Simulation summary

We ran r²SCAN on In on Sn's site next to a vacancy of O in alpha-SnO (space group P4/nmm) (charge +1) (remark: such values missed their lab check, which had only other elements) and found that its initial-state Sn 3d core-level binding energy shift relative to the pristine crystal for an atom 4.8 Å from the defect center (higher value of 2 inequivalent site types at that distance) is 0.30 eV.